{"compound": "Hf2Pd3Hg", "space_group": "P4mm", "system": "(111) surface", "method": "r2SCAN", "surface energy [J/m2]": 1.66}